Calculated properties

crystal & method & electron Schottky barrier [eV] \\
\hline
Ag(001) on Sr-ended SrZrO3(010) (orthorhombic perovskite structure) & r²SCAN+rVV10 with HSE06 band edges & 2.45 \\